Simulation summary

Compound, Space group, System, Method, Result
AgC₅N₆H₃, P2₁/c, uniaxially strained by -1.2% along [001], r2SCAN meta-GGA, lowest zone-centre optic mode frequency (negative when imaginary) 17.32 cm-1; average high-frequency dielectric constant 3.591; long-wavelength index of refraction (isotropic average) 1.895
Si₄CN₃, Cmmm, -, PET-MAD-S 1.6 (machine-learned potential), lowest zone-centre optic mode frequency (negative when imaginary) -415.6 cm-1
C₄H₁₂F₄O₂Se₂Sn₂, P-1, 4 GPa, r2SCAN+D3(BJ), lowest zone-centre optic mode frequency (negative when imaginary) 64.34 cm-1
Ba₂IrPdIn₄, Amm2, -, PET-OMat-S (machine-learned potential), lowest zone-centre optic mode frequency (negative when imaginary) 51.55 cm-1